Relaxed structures from a DFT study of C at the Σ5 (001) twist grain boundary in bcc W

They can include metastable forms and reference structures, such as a clean host or a free molecule. Learned potentials proposed many of the starting structures, and made any amorphous part.

A periodic cell (1 C and 164 W atoms), relaxed in r2SCAN with the first 22 atoms held:
165
Lattice="10.0212 0 0 0 10.0212 0 -1.0159 -0.998 26.5271" pbc="T T T"
W 3.924 2.61 0.395
W 0.101 4.39 0.409
W 8.935 7.621 0.395
W 5.112 9.401 0.409
W 9.522 1.002 0.873
W 6.596 2.073 0.872
W 7.433 4.943 0.87
W 4.511 6.012 0.873
W 1.586 7.083 0.872
W 2.423 9.953 0.87
W 2.142 -0.534 24.976
W 4.859 0.544 24.971
W 7.153 4.476 24.976
W -0.151 5.555 24.971
W 7.72 1.461 25.263
W 4.296 3.554 25.27
W 2.71 6.471 25.263
W -0.715 8.565 25.27
W 0.426 1.285 25.908
W 1.564 3.733 25.905
W 5.436 6.295 25.908
W 6.575 8.744 25.905
W 7.504 -0.052 2.285
W 1.513 2.055 2.288
W 2.493 4.958 2.284
W 6.524 7.066 2.286
W 4.508 1.001 2.437
W 8.546 3.014 2.363
W 5.484 3.999 2.366
W 9.518 6.012 2.436
W 3.535 8.025 2.362
W 0.474 9.01 2.366
W 2.486 0.004 3.945
W 9.519 1.002 3.934
W 6.53 1.999 3.945
W 3.501 3.004 3.893
W 0.504 4.01 3.889
W 7.495 5.014 3.945
W 4.508 6.012 3.932
W 1.519 7.01 3.944
W 8.512 8.015 3.893
W 5.515 9.021 3.888
W 7.517 -0.007 5.494
W 4.508 1.002 5.533
W 1.498 2.012 5.502
W 8.517 3.008 5.506
W 5.505 4.01 5.507
W 2.506 5.003 5.493
W 9.517 6.014 5.531
W 6.509 7.022 5.499
W 3.507 8.018 5.505
W 0.495 9.022 5.508
W 2.498 0.009 7.095
W 9.52 1.006 7.088
W 6.511 2.002 7.092
W 3.505 3.001 7.082
W 0.499 4.009 7.072
W 7.509 5.014 7.096
W 4.51 6.012 7.079
W 1.5 7.016 7.084
W 8.515 8.016 7.082
W 5.51 9.021 7.072
W 5.51 4.003 8.65
W 0.492 9.025 8.65
W 7.522 -0.001 8.656
W 4.506 0.994 8.702
W 1.497 2.016 8.693
W 8.505 3.012 8.656
W 2.511 5.005 8.65
W 9.513 6.006 8.691
W 6.511 7.025 8.682
W 3.494 8.028 8.65
W 9.531 1.011 10.238
W 6.493 2 10.24
W 0.496 4.014 10.22
W 4.532 6.022 10.202
W 1.47 7.01 10.205
W 5.507 9.017 10.22
W 2.505 0.04 10.274
W 3.495 2.972 10.273
W 7.521 5.056 10.279
W 8.501 7.976 10.276
W 5.503 4.004 11.727
W 0.498 9.025 11.728
W 7.595 0.06 11.756
W 8.43 2.95 11.756
W 2.63 5.116 11.759
W 3.375 7.919 11.757
W 4.674 0.812 11.975
W 1.331 2.197 11.972
W -0.308 5.856 11.961
W 6.313 7.173 11.956
W 2.424 0.253 13.296
W 3.578 2.758 13.296
W 7.492 5.243 13.274
W 8.529 7.789 13.275
C 3.002 6.516 13.467
W -0.462 0.59 13.694
W 6.46 2.425 13.7
W 4.804 5.425 13.921
W 1.198 7.606 13.92
W 6.75 -0.434 14.139
W 9.271 3.444 14.14
W 1.805 4.632 14.138
W 4.196 8.398 14.139
W 4.835 0.652 15.482
W 1.168 2.359 15.479
W -0.153 5.666 15.506
W 6.157 7.366 15.504
W 1.95 -0.563 15.71
W 8.011 1.505 15.706
W 4.051 3.575 15.711
W 6.986 4.419 15.695
W 3.001 6.516 15.725
W 9.037 8.614 15.695
W 6.967 -0.502 17.175
W -0.007 0.521 17.199
W 3.001 1.506 17.228
W 6.01 2.489 17.198
W 9.052 3.513 17.183
W 1.957 4.511 17.174
W 5.019 5.519 17.216
W 8.012 6.518 17.22
W 0.984 7.512 17.216
W 4.041 8.521 17.181
W 2.003 -0.505 18.794
W 4.996 0.502 18.761
W 8.01 1.507 18.791
W 1.002 2.51 18.762
W 4 3.516 18.794
W 7.017 4.503 18.793
W -0.016 5.516 18.761
W 2.999 6.518 18.788
W 6.013 7.516 18.762
W 9.008 8.529 18.792
W 7.001 -0.494 20.343
W -0.005 0.502 20.344
W 6.008 2.505 20.343
W 1.992 4.519 20.34
W 2.996 1.508 20.374
W 9.021 3.509 20.364
W 5.008 5.512 20.35
W 8.007 6.519 20.369
W 0.996 7.517 20.35
W 4.009 8.518 20.361
W 2.031 -0.493 21.942
W 4.975 0.498 21.933
W 8.01 1.518 21.938
W 0.994 2.507 21.929
W 4.001 3.5 21.939
W 7.041 4.518 21.941
W -0.035 5.509 21.933
W 3 6.529 21.937
W 6.005 7.519 21.929
W 9.012 8.511 21.938
W 6.007 2.507 23.442
W 0.996 7.519 23.445
W 7.04 -0.449 23.454
W -0.04 0.456 23.451
W 2.028 4.561 23.451
W 4.971 5.465 23.454
W 2.893 1.618 23.609
W 9.116 3.4 23.606
W 7.904 6.628 23.605
W 4.105 8.412 23.602

A periodic cell (1 C and 164 W atoms), relaxed in r2SCAN with the first 22 atoms held:
165
Lattice="10.0212 0 0 0 10.0212 0 -1.0159 -0.998 26.5271" pbc="T T T"
W 3.924 2.61 0.395
W 0.101 4.39 0.409
W 8.935 7.621 0.395
W 5.112 9.401 0.409
W 9.522 1.002 0.873
W 6.596 2.073 0.872
W 7.433 4.943 0.87
W 4.511 6.012 0.873
W 1.586 7.083 0.872
W 2.423 9.953 0.87
W 2.142 -0.534 24.976
W 4.859 0.544 24.971
W 7.153 4.476 24.976
W -0.151 5.555 24.971
W 7.72 1.461 25.263
W 4.296 3.554 25.27
W 2.71 6.471 25.263
W -0.715 8.565 25.27
W 0.426 1.285 25.908
W 1.564 3.733 25.905
W 5.436 6.295 25.908
W 6.575 8.744 25.905
W 7.505 -0.053 2.281
W 1.516 2.053 2.283
W 2.496 4.957 2.284
W 6.527 7.064 2.285
W 4.51 1.001 2.433
W 8.546 3.014 2.36
W 5.485 3.999 2.362
W 9.52 6.011 2.434
W 3.536 8.025 2.361
W 0.475 9.008 2.362
W 2.486 0.001 3.942
W 9.522 1.002 3.929
W 6.533 1.996 3.941
W 3.505 3.003 3.89
W 0.507 4.009 3.88
W 7.497 5.012 3.941
W 4.511 6.013 3.928
W 1.522 7.007 3.939
W 8.515 8.014 3.888
W 5.517 9.02 3.88
W 7.519 -0.009 5.485
W 4.51 1.001 5.523
W 1.501 2.01 5.492
W 8.521 3.006 5.498
W 5.51 4.008 5.501
W 2.51 5.003 5.486
W 9.52 6.013 5.528
W 6.512 7.019 5.498
W 3.509 8.014 5.499
W 0.496 9.02 5.501
W 0.501 4.009 7.048
W 5.515 9.016 7.048
W 2.499 0.003 7.091
W 9.519 0.999 7.076
W 6.518 2.003 7.082
W 3.512 3.001 7.079
W 7.516 5.014 7.093
W 4.516 6.01 7.071
W 1.5 7.013 7.075
W 8.516 8.01 7.079
W 7.533 -0.002 8.645
W 8.502 3.008 8.645
W 5.526 4.01 8.647
W 2.526 5.008 8.638
W 3.488 8.019 8.638
W 0.483 9.012 8.646
W 4.518 0.999 8.662
W 1.492 2.005 8.651
W 9.515 6.007 8.696
W 6.517 7.017 8.686
W 0.513 4.006 10.15
W 5.499 9.02 10.15
W 9.558 1.009 10.231
W 6.474 1.996 10.234
W 4.54 6.02 10.204
W 1.472 7.005 10.204
W 2.517 0.078 10.298
W 3.49 2.927 10.299
W 7.535 5.066 10.291
W 8.498 7.96 10.287
W 7.604 0.063 11.725
W 8.432 2.936 11.724
W 5.532 4.054 11.714
W 2.615 5.119 11.747
W 3.401 7.906 11.744
W 0.477 8.966 11.711
C 2.998 1.506 11.755
W -0.108 5.65 12.165
W 6.096 7.4 12.19
W 4.899 0.501 12.254
W 1.104 2.523 12.269
W 7.452 5.291 13.231
W 8.569 7.736 13.23
W 2.332 0.225 13.277
W 3.668 2.779 13.283
W -0.363 0.497 13.776
W 6.359 2.514 13.789
W 4.768 5.478 13.915
W 1.225 7.555 13.925
W 6.851 -0.456 14.16
W 9.17 3.465 14.162
W 1.867 4.55 14.158
W 4.13 8.482 14.164
W 4.879 0.621 15.528
W 1.122 2.39 15.528
W -0.102 5.618 15.533
W 6.103 7.415 15.533
W 1.941 -0.563 15.715
W 8.011 1.505 15.704
W 4.06 3.577 15.715
W 6.986 4.46 15.685
W 2.999 6.516 15.694
W 9.035 8.574 15.685
W 6.971 -0.502 17.197
W -0.011 0.516 17.203
W 3.001 1.507 17.228
W 6.013 2.493 17.205
W 9.047 3.513 17.204
W 1.967 4.507 17.203
W 5.013 5.53 17.212
W 8.012 6.518 17.207
W 0.988 7.502 17.213
W 4.029 8.526 17.21
W 2.001 -0.503 18.8
W 4.998 0.505 18.776
W 8.009 1.507 18.797
W 0.998 2.506 18.777
W 4.002 3.515 18.799
W 7.016 4.509 18.796
W -0.014 5.514 18.772
W 2.998 6.518 18.796
W 6.01 7.518 18.773
W 9.008 8.524 18.795
W -0.006 0.501 20.35
W 6.008 2.507 20.349
W 7.003 -0.494 20.351
W 2.996 1.509 20.377
W 9.019 3.509 20.373
W 1.993 4.516 20.351
W 5.007 5.513 20.354
W 8.008 6.519 20.37
W 0.997 7.517 20.354
W 4.008 8.52 20.373
W 2.029 -0.494 21.946
W 4.975 0.499 21.938
W 8.009 1.518 21.941
W 0.994 2.508 21.935
W 4.002 3.501 21.944
W 7.041 4.519 21.945
W -0.036 5.509 21.937
W 2.999 6.529 21.941
W 6.005 7.519 21.933
W 9.011 8.51 21.942
W 6.007 2.509 23.447
W 0.996 7.52 23.448
W 7.04 -0.449 23.456
W -0.04 0.455 23.455
W 2.029 4.561 23.455
W 4.971 5.466 23.457
W 2.894 1.618 23.609
W 9.116 3.399 23.608
W 7.904 6.629 23.608
W 4.106 8.41 23.609

A periodic cell (1 C and 164 W atoms), relaxed in r2SCAN with the first 22 atoms held:
165
Lattice="10.0212 0 0 0 10.0212 0 -1.0159 -0.998 26.5271" pbc="T T T"
W 3.924 2.61 0.395
W 0.101 4.39 0.409
W 8.935 7.621 0.395
W 5.112 9.401 0.409
W 9.522 1.002 0.873
W 6.596 2.073 0.872
W 7.433 4.943 0.87
W 4.511 6.012 0.873
W 1.586 7.083 0.872
W 2.423 9.953 0.87
W 2.142 -0.534 24.976
W 4.859 0.544 24.971
W 7.153 4.476 24.976
W -0.151 5.555 24.971
W 7.72 1.461 25.263
W 4.296 3.554 25.27
W 2.71 6.471 25.263
W -0.715 8.565 25.27
W 0.426 1.285 25.908
W 1.564 3.733 25.905
W 5.436 6.295 25.908
W 6.575 8.744 25.905
W 7.505 -0.051 2.283
W 1.513 2.057 2.284
W 2.493 4.958 2.285
W 6.525 7.067 2.284
W 4.508 1.002 2.434
W 8.546 3.016 2.363
W 5.484 4 2.365
W 9.519 6.012 2.435
W 3.535 8.026 2.362
W 0.474 9.01 2.365
W 2.485 0.004 3.945
W 9.519 1.002 3.932
W 6.53 2 3.944
W 3.501 3.005 3.892
W 0.504 4.01 3.892
W 7.496 5.014 3.944
W 4.508 6.013 3.933
W 1.52 7.01 3.943
W 8.513 8.015 3.892
W 5.515 9.021 3.887
W 7.519 -0.008 5.491
W 4.508 1.005 5.527
W 1.496 2.013 5.5
W 8.518 3.008 5.506
W 5.506 4.011 5.506
W 2.507 5.003 5.494
W 9.521 6.013 5.532
W 6.509 7.021 5.496
W 3.506 8.019 5.504
W 0.496 9.021 5.507
W 2.497 0.006 7.094
W 9.521 1.003 7.086
W 6.511 2.005 7.091
W 3.501 3.008 7.08
W 0.5 4.01 7.083
W 7.513 5.012 7.093
W 4.51 6.013 7.086
W 1.5 7.014 7.09
W 8.518 8.014 7.081
W 5.511 9.021 7.061
W 7.522 -0.002 8.649
W 4.498 1.01 8.684
W 1.491 2.018 8.685
W 8.507 3.011 8.658
W 5.507 4.009 8.654
W 2.511 5.011 8.659
W 9.524 6.003 8.694
W 6.516 7.012 8.675
W 3.495 8.025 8.651
W 0.497 9.02 8.661
W 5.507 9.022 10.146
W 9.521 1.004 10.244
W 6.486 2.005 10.245
W 0.496 4.01 10.241
W 4.529 6.017 10.243
W 1.495 7.017 10.248
W 2.5 0.044 10.263
W 3.489 2.988 10.267
W 7.524 5.035 10.268
W 8.513 7.978 10.26
W 5.507 4.011 11.75
W 7.526 0.005 11.753
W 8.429 2.943 11.772
W 2.586 5.079 11.774
W 3.491 8.015 11.755
W 0.497 9.022 11.768
W 4.613 0.882 11.948
W 1.352 2.156 11.934
W -0.356 5.863 11.938
W 6.405 7.139 11.943
C 5.507 9.022 12.385
W 2.377 0.239 13.314
W 3.526 2.827 13.332
W 7.484 5.196 13.328
W 8.639 7.782 13.314
W 9.424 0.718 13.555
W 1.582 7.32 13.578
W 4.564 5.593 13.738
W 6.417 2.453 13.777
W 6.772 -0.486 14.181
W 9.271 3.451 14.191
W 1.737 4.57 14.19
W 4.246 8.505 14.184
W 1.229 2.213 15.388
W -0.237 5.805 15.394
W 4.845 0.709 15.52
W 6.179 7.299 15.506
W 8.001 1.501 15.724
W 4.054 3.602 15.712
W 6.958 4.417 15.709
W 3.012 6.518 15.724
W 9.068 8.613 15.703
W 1.947 9.427 15.703
W 1.942 4.504 17.15
W 6.961 -0.502 17.18
W 0.004 0.516 17.21
W 3.006 1.506 17.249
W 6.004 2.495 17.223
W 9.066 3.516 17.158
W 5.011 5.524 17.222
W 0.991 7.502 17.209
W 4.048 8.523 17.186
W 8.009 6.52 17.252
W 1.001 2.506 18.746
W -0.013 5.514 18.744
W 2.004 -0.508 18.798
W 4.998 0.502 18.765
W 8.014 1.51 18.793
W 3.996 3.517 18.8
W 7.019 4.503 18.8
W 2.996 6.514 18.793
W 6.011 7.519 18.766
W 9.011 8.529 18.797
W 7.002 -0.493 20.345
W -0.002 0.502 20.35
W 1.988 4.518 20.336
W 0.995 7.515 20.348
W 2.997 1.51 20.379
W 6.009 2.507 20.351
W 9.025 3.506 20.358
W 5.006 5.511 20.352
W 8.008 6.518 20.38
W 4.011 8.517 20.365
W 2.03 -0.494 21.943
W 4.975 0.498 21.933
W 8.011 1.52 21.938
W 0.994 2.509 21.925
W 4.001 3.5 21.941
W 7.042 4.517 21.944
W -0.034 5.509 21.928
W 2.999 6.528 21.938
W 6.005 7.519 21.93
W 9.012 8.511 21.939
W 6.007 2.508 23.445
W 0.996 7.519 23.444
W 7.04 -0.449 23.454
W -0.041 0.456 23.453
W 2.027 4.562 23.453
W 4.97 5.466 23.453
W 2.892 1.617 23.609
W 9.116 3.402 23.603
W 7.904 6.627 23.61
W 4.104 8.412 23.605

A periodic cell (1 C and 164 W atoms), relaxed in r2SCAN with the first 22 atoms held:
165
Lattice="10.0212 0 0 0 10.0212 0 -1.0159 -0.998 26.5271" pbc="T T T"
W 3.924 2.61 0.395
W 0.101 4.39 0.409
W 8.935 7.621 0.395
W 5.112 9.401 0.409
W 9.522 1.002 0.873
W 6.596 2.073 0.872
W 7.433 4.943 0.87
W 4.511 6.012 0.873
W 1.586 7.083 0.872
W 2.423 9.953 0.87
W 2.142 -0.534 24.976
W 4.859 0.544 24.971
W 7.153 4.476 24.976
W -0.151 5.555 24.971
W 7.72 1.461 25.263
W 4.296 3.554 25.27
W 2.71 6.471 25.263
W -0.715 8.565 25.27
W 0.426 1.285 25.908
W 1.564 3.733 25.905
W 5.436 6.295 25.908
W 6.575 8.744 25.905
W 7.51 -0.082 2.276
W 1.52 2.026 2.288
W 2.498 4.928 2.276
W 6.53 7.036 2.287
W 4.513 0.973 2.432
W 8.55 2.991 2.36
W 5.488 3.973 2.361
W 9.524 5.984 2.433
W 3.539 8 2.36
W 0.478 8.984 2.359
W 2.493 -0.049 3.939
W 9.527 0.953 3.929
W 6.541 1.946 3.933
W 3.512 2.956 3.89
W 0.515 3.963 3.882
W 7.504 4.96 3.941
W 4.515 5.963 3.931
W 1.53 6.957 3.939
W 8.523 7.965 3.887
W 5.525 8.973 3.88
W 7.532 -0.08 5.483
W 4.519 0.931 5.522
W 1.512 1.942 5.491
W 8.533 2.933 5.5
W 5.52 3.939 5.501
W 2.521 4.933 5.487
W 9.533 5.939 5.525
W 6.523 6.949 5.491
W 3.521 7.942 5.498
W 0.509 8.949 5.498
W 5.527 8.925 7.045
W 2.512 -0.093 7.076
W 9.54 0.911 7.075
W 6.527 1.913 7.062
W 3.518 2.911 7.075
W 0.518 3.92 7.052
W 7.526 4.916 7.08
W 4.527 5.921 7.081
W 1.518 6.921 7.083
W 8.535 7.915 7.071
W 7.569 -0.121 8.626
W 2.552 4.908 8.649
W 3.51 7.911 8.644
W 0.512 8.906 8.642
W 4.504 0.886 8.672
W 1.524 1.897 8.668
W 8.53 2.905 8.651
W 5.513 3.898 8.651
W 9.531 5.897 8.692
W 6.533 6.888 8.664
W 6.497 1.83 10.108
W 5.521 8.907 10.13
W 9.599 0.917 10.245
W 0.521 3.908 10.155
W 1.501 6.872 10.219
W 2.529 -0.111 10.259
W 3.483 2.808 10.288
W 7.551 4.869 10.277
W 4.598 5.907 10.275
W 8.501 7.791 10.272
W 7.678 -0.143 11.657
W 5.492 3.743 11.706
W 2.637 4.934 11.726
W 3.44 7.842 11.749
W 0.471 8.826 11.692
W 8.357 2.781 11.84
W 4.785 0.644 12.085
W -0.201 5.61 12.127
C 6.653 1.636 12.364
W 0.961 2.647 12.437
W 6.009 7.711 12.453
W 7.278 5.375 13.047
W 2.271 0.331 13.053
W 3.482 2.729 13.32
W 8.547 7.738 13.311
W 4.642 5.562 13.725
W -0.292 0.515 13.816
W 1.194 7.623 13.953
W 6.856 -0.162 14.13
W 6.117 2.704 14.093
W 9.046 3.633 14.195
W 1.818 4.691 14.182
W 4.06 8.652 14.165
W 6.073 7.59 15.509
W 1.943 -0.397 15.649
W 4.878 0.735 15.59
W 1.034 2.541 15.556
W -0.121 5.739 15.573
W 8.004 1.652 15.706
W 3.981 3.696 15.72
W 6.976 4.679 15.684
W 2.995 6.641 15.679
W 9.006 8.709 15.692
W 6.953 -0.377 17.194
W -0.02 0.625 17.197
W 2.969 1.621 17.216
W 5.984 2.635 17.229
W 9.011 3.635 17.235
W 1.942 4.624 17.213
W 4.987 5.654 17.192
W 7.986 6.651 17.208
W 0.983 7.63 17.202
W 4.003 8.639 17.211
W 1.983 -0.405 18.793
W 4.977 0.603 18.779
W 7.987 1.607 18.799
W 0.973 2.602 18.785
W 3.977 3.611 18.806
W 6.99 4.618 18.8
W -0.034 5.618 18.78
W 2.979 6.617 18.791
W 5.987 7.62 18.774
W 8.992 8.623 18.797
W 6.986 -0.415 20.349
W 4.988 5.594 20.347
W -0.022 0.579 20.35
W 2.979 1.585 20.372
W 5.991 2.589 20.359
W 9.001 3.588 20.382
W 1.975 4.594 20.354
W 7.991 6.6 20.37
W 0.982 7.599 20.351
W 3.991 8.598 20.377
W 2.013 -0.433 21.947
W 4.958 0.56 21.937
W 7.997 1.573 21.94
W 0.983 2.563 21.937
W 3.987 3.555 21.948
W 7.023 4.58 21.948
W -0.053 5.571 21.938
W 2.986 6.584 21.937
W 5.995 7.575 21.934
W 8.998 8.566 21.945
W 6 2.542 23.45
W 0.99 7.553 23.447
W 7.027 -0.414 23.453
W -0.053 0.49 23.459
W 2.016 4.597 23.454
W 4.957 5.503 23.458
W 2.889 1.649 23.614
W 9.111 3.43 23.604
W 7.9 6.66 23.615
W 4.099 8.441 23.602

A periodic cell (1 C and 164 W atoms), relaxed in r2SCAN with the first 22 atoms held:
165
Lattice="10.0212 0 0 0 10.0212 0 -1.0159 -0.998 26.5271" pbc="T T T"
W 3.924 2.61 0.395
W 0.101 4.39 0.409
W 8.935 7.621 0.395
W 5.112 9.401 0.409
W 9.522 1.002 0.873
W 6.596 2.073 0.872
W 7.433 4.943 0.87
W 4.511 6.012 0.873
W 1.586 7.083 0.872
W 2.423 9.953 0.87
W 2.142 -0.534 24.976
W 4.859 0.544 24.971
W 7.153 4.476 24.976
W -0.151 5.555 24.971
W 7.72 1.461 25.263
W 4.296 3.554 25.27
W 2.71 6.471 25.263
W -0.715 8.565 25.27
W 0.426 1.285 25.908
W 1.564 3.733 25.905
W 5.436 6.295 25.908
W 6.575 8.744 25.905
W 7.506 -0.046 2.284
W 1.514 2.059 2.282
W 2.493 4.962 2.282
W 6.527 7.072 2.279
W 4.509 1.007 2.433
W 8.546 3.019 2.36
W 5.485 4.003 2.361
W 9.52 6.017 2.432
W 3.535 8.031 2.358
W 0.474 9.015 2.361
W 2.484 0.016 3.94
W 9.52 1.014 3.933
W 6.53 2.008 3.942
W 3.502 3.014 3.888
W 0.504 4.018 3.88
W 7.495 5.022 3.938
W 4.51 6.024 3.92
W 1.52 7.02 3.938
W 8.514 8.025 3.886
W 5.516 9.032 3.878
W 7.518 0.009 5.486
W 4.505 1.019 5.528
W 1.497 2.026 5.499
W 8.516 3.018 5.5
W 5.505 4.021 5.498
W 2.503 5.017 5.481
W 9.519 6.026 5.523
W 6.514 7.037 5.487
W 3.505 8.036 5.491
W 0.495 9.039 5.502
W 0.496 4.021 7.05
W 4.509 6.028 7.035
W 5.511 9.044 7.042
W 2.494 0.033 7.096
W 9.518 1.02 7.089
W 6.51 2.017 7.086
W 3.505 3.018 7.078
W 7.515 5.031 7.083
W 1.496 7.037 7.073
W 8.524 8.036 7.073
W 8.49 3.026 8.649
W 5.517 4.02 8.64
W 2.501 5.024 8.628
W 6.539 7.05 8.645
W 3.475 8.066 8.615
W 7.529 0.023 8.65
W 4.498 1.029 8.706
W 1.498 2.03 8.7
W 9.512 6.032 8.691
W 0.492 9.045 8.653
W 4.545 6.072 10.026
W 5.51 9.025 10.138
W 9.536 1.039 10.244
W 0.487 4.029 10.154
W 1.469 7.028 10.208
W 2.515 0.083 10.319
W 6.459 2.028 10.261
W 3.489 3.007 10.309
W 7.529 5.105 10.279
W 8.5 7.989 10.303
W 7.567 0.078 11.729
W 8.409 2.989 11.727
W 5.513 4.177 11.707
W 3.396 7.994 11.707
W 0.502 9.039 11.722
W 2.636 5.122 11.766
C 4.429 6.091 12.136
W 1.139 2.422 12.172
W -0.051 5.623 12.21
W 4.939 0.458 12.301
W 6.091 7.412 12.261
W 2.419 0.302 13.245
W 3.65 2.707 13.184
W 8.608 7.739 13.204
W 7.524 5.284 13.272
W 6.365 2.51 13.75
W -0.306 0.461 13.852
W 1.27 7.585 13.893
W 4.861 5.401 14.067
W 6.885 -0.488 14.176
W 9.189 3.434 14.16
W 1.893 4.51 14.164
W 4.126 8.486 14.194
W 4.906 0.591 15.544
W 1.112 2.371 15.535
W -0.085 5.594 15.524
W 6.105 7.379 15.544
W 1.966 -0.564 15.697
W 8.013 1.483 15.698
W 4.022 3.48 15.71
W 7 4.423 15.7
W 3.006 6.488 15.695
W 9.053 8.547 15.684
W 6.983 -0.525 17.204
W -0.003 0.491 17.204
W 3.003 1.477 17.226
W 6.013 2.468 17.208
W 9.051 3.49 17.203
W 1.973 4.485 17.209
W 5.012 5.491 17.226
W 8.022 6.493 17.211
W 1.002 7.484 17.206
W 4.036 8.499 17.218
W 2.005 -0.524 18.801
W 5.005 0.483 18.781
W 8.016 1.486 18.798
W 1.002 2.486 18.778
W 4.005 3.491 18.804
W 7.021 4.488 18.799
W -0.006 5.496 18.773
W 3.004 6.497 18.797
W 6.016 7.495 18.775
W 9.016 8.503 18.794
W 7.007 -0.511 20.353
W -0.003 0.484 20.351
W 3 1.491 20.377
W 6.012 2.49 20.351
W 9.023 3.494 20.372
W 1.996 4.5 20.354
W 5.011 5.495 20.359
W 8.012 6.503 20.372
W 1 7.501 20.352
W 4.012 8.502 20.375
W 2.033 -0.506 21.947
W 4.979 0.486 21.94
W 8.013 1.507 21.942
W 0.996 2.496 21.936
W 4.004 3.487 21.945
W 7.046 4.506 21.946
W -0.032 5.497 21.937
W 3.002 6.518 21.942
W 6.008 7.506 21.935
W 9.015 8.499 21.942
W 6.008 2.502 23.447
W 0.997 7.513 23.448
W 7.044 -0.456 23.457
W -0.037 0.448 23.456
W 2.032 4.554 23.457
W 4.974 5.458 23.457
W 2.894 1.612 23.609
W -0.904 3.394 23.609
W 7.906 6.622 23.608
W 4.107 8.404 23.61

A periodic cell (1 C and 163 W atoms), relaxed in r2SCAN with the first 22 atoms held:
164
Lattice="10.0212 0 0 0 10.0212 0 -1.0159 -0.998 26.5271" pbc="T T T"
W 3.924 2.61 0.395
W 0.101 4.39 0.409
W 8.935 7.621 0.395
W 5.112 9.401 0.409
W 9.522 1.002 0.873
W 6.596 2.073 0.872
W 7.433 4.943 0.87
W 4.511 6.012 0.873
W 1.586 7.083 0.872
W 2.423 9.953 0.87
W 2.142 -0.534 24.976
W 4.859 0.544 24.971
W 7.153 4.476 24.976
W -0.151 5.555 24.971
W 7.72 1.461 25.263
W 4.296 3.554 25.27
W 2.71 6.471 25.263
W -0.715 8.565 25.27
W 0.426 1.285 25.908
W 1.564 3.733 25.905
W 5.436 6.295 25.908
W 6.575 8.744 25.905
W 7.509 -0.052 2.289
W 1.519 2.054 2.288
W 2.499 4.958 2.29
W 6.529 7.063 2.292
W 4.513 1.001 2.439
W 8.549 3.015 2.368
W 5.489 3.999 2.369
W 9.523 6.011 2.442
W 3.539 8.026 2.367
W 0.478 9.009 2.37
W 9.527 1.004 3.939
W 3.511 3.004 3.901
W 0.512 4.01 3.891
W 4.518 6.015 3.937
W 1.528 7.008 3.949
W 8.521 8.015 3.9
W 5.522 9.021 3.893
W 2.492 0.002 3.951
W 6.539 1.997 3.951
W 7.503 5.014 3.953
W 7.526 -0.01 5.501
W 4.518 1.002 5.536
W 1.509 2.01 5.503
W 8.526 3.005 5.513
W 5.518 4.01 5.516
W 2.517 5.005 5.5
W 9.526 6.011 5.545
W 6.519 7.02 5.515
W 3.517 8.015 5.512
W 0.503 9.018 5.515
W 2.512 0.003 7.103
W 9.532 0.997 7.092
W 6.529 2.005 7.099
W 3.523 3.007 7.095
W 0.509 4.008 7.066
W 7.526 5.013 7.114
W 4.528 6.014 7.088
W 1.51 7.013 7.091
W 8.526 8.007 7.097
W 5.524 9.017 7.071
W 7.549 0 8.667
W 4.527 1 8.68
W 1.51 2.005 8.666
W 8.517 3.007 8.668
W 5.531 4.006 8.669
W 2.539 5.013 8.658
W 9.524 6.002 8.721
W 6.527 7.012 8.715
W 3.503 8.022 8.658
W 0.498 9.011 8.663
W 0.533 4.002 10.178
W 4.564 6.015 10.233
W 1.491 6.997 10.224
W 5.504 9.05 10.184
W 2.527 0.082 10.309
W 9.59 1.008 10.251
W 6.486 1.995 10.26
W 3.482 2.923 10.333
W 7.541 5.025 10.336
W 8.507 7.951 10.302
W 7.654 0.054 11.744
W 3.431 7.942 11.739
W 0.505 8.954 11.721
W 8.456 2.899 11.753
W 5.466 3.973 11.781
W 2.665 5.119 11.789
C 3.037 1.64 11.884
W -0.139 5.674 12.142
W 4.903 0.714 12.207
W 1.224 2.625 12.338
W 6.064 7.522 12.274
W 2.343 0.247 13.226
W 7.405 5.298 13.19
W 8.572 7.73 13.242
W -0.318 0.512 13.803
W 4.641 5.489 13.764
W 6.176 2.599 13.927
W 1.234 7.556 13.921
W 1.888 4.535 14.133
W 6.861 -0.445 14.155
W 9.125 3.508 14.157
W 4.135 8.515 14.174
W 1.057 2.416 15.537
W -0.095 5.613 15.533
W 6.103 7.412 15.515
W 4.911 0.601 15.558
W 3.993 3.497 15.558
W 1.949 -0.542 15.691
W 7.981 1.526 15.664
W 6.969 4.491 15.66
W 2.988 6.518 15.673
W 9.032 8.582 15.684
W 4.979 5.503 17.147
W 6.968 -0.494 17.19
W -0.025 0.521 17.193
W 2.988 1.513 17.181
W 5.979 2.512 17.18
W 9.028 3.518 17.194
W 1.972 4.501 17.176
W 8.003 6.524 17.195
W 0.987 7.507 17.197
W 4.021 8.522 17.206
W 1.991 -0.499 18.787
W 4.985 0.507 18.763
W 7.992 1.513 18.777
W 0.986 2.507 18.765
W 3.985 3.51 18.759
W 6.997 4.511 18.776
W -0.019 5.515 18.76
W 2.99 6.514 18.776
W 5.999 7.514 18.758
W 9.001 8.525 18.785
W 6.996 -0.494 20.338
W -0.014 0.503 20.34
W 5.997 2.509 20.337
W 1.986 4.516 20.338
W 4.998 5.511 20.328
W 0.991 7.518 20.341
W 2.989 1.51 20.356
W 9.009 3.513 20.361
W 7.999 6.52 20.358
W 4.001 8.521 20.362
W 2.023 -0.492 21.937
W 4.968 0.5 21.929
W 8.002 1.519 21.93
W 0.989 2.509 21.927
W 3.995 3.501 21.928
W 7.033 4.519 21.934
W -0.042 5.51 21.927
W 2.993 6.528 21.931
W 5.998 7.516 21.921
W 9.005 8.512 21.934
W 7.035 -0.449 23.449
W 6.002 2.51 23.441
W 4.967 5.465 23.449
W 0.992 7.52 23.44
W -0.045 0.456 23.452
W 2.026 4.561 23.451
W 2.892 1.616 23.598
W 9.111 3.403 23.599
W 7.901 6.626 23.6
W 4.102 8.41 23.603
